First-principles data

tetragonal thallous borohydride [P4/nmm] by an optimally tuned hybrid with spin-orbit coupling → calculated band gap 4.01 eV